formula	space group	system	theory	remark	result	experiment
chalcopyrite MgSnP2	-	-	DFT (PBEsol)	-	mean atomic volume 25 Å³/atom	-
La2ScCu	P4mm	-	HSE06 hybrid DFT	-	average band velocity magnitude at EF 3.398 10⁵ m/s	-
tetragonal AlBN2	P-4m2	under +1.5% shear between [100] and [001]	RS-DDH	-	theoretical direct band gap 4.805 eV	-
trigonal Ti-Nb-Ni-Zn compound TiNbNi2Zn2	P-3m1	-1% strain applied along the [1-100] axis	PET-OMat-S (machine-learned potential)	-	mean atomic volume 14 Å³/atom	-
Ba2HfTiRh2P4	C222	-	r2SCAN meta-GGA	-	length of lattice vector a 5.666 Å; cell parameter along the b axis 13.39 Å; cell parameter along the c axis 5.666 Å; crystal density 6.419 g/cm³; mean NN distance 2.633 Å	-
cubic Rh-Ru compound RhRu	Pm-3m	same cell size and shape as RhAl	rVV10	without LO-TO splitting	highest Γ-point phonon frequency 190 cm⁻¹	-
rhombohedral BeCd3TeSe3	R3m	-	HSE06 hybrid DFT	-	mean atomic volume 27 Å³/atom	-
beta-gallium sesquioxide	-	external pressure of 5 GPa	r2SCAN meta-GGA	-	theoretical Eg 3.1 eV	Ga2O3 (C2/m) at ambient pressure: band gap 4.9 eV (bulk)
monoclinic ordered CdS0.8Se0.2	Cm	+3% strain applied along the [010] axis	r2SCAN meta-GGA	-	elastic strain energy 3.346 meV atom⁻¹; uniaxial stress σ (positive in tension) 1.370 GPa	-
tetragonal strontium barium zinc nitride (SrBaZnN2)	I4mm	-	HSE06 hybrid DFT	-	crystal density 5.058 g/cm³; mean NN distance 2.132 Å; length of lattice vector a 4.019 Å; cell parameter along the c axis 12.94 Å; mean bond length between the Ba site and its 5 nearest neighbours 2.801 Å	-
rhombohedral ordered In0.75Ga0.25Se0.5S0.5	R3m	external pressure of 4.5 GPa	rVV10	-	mean atomic volume 25 Å³/atom	-
Ge3Se4O2	P1	+1.2% biaxial strain in the (010) plane	MGGAC	-	theoretical direct band gap 2.326 eV	-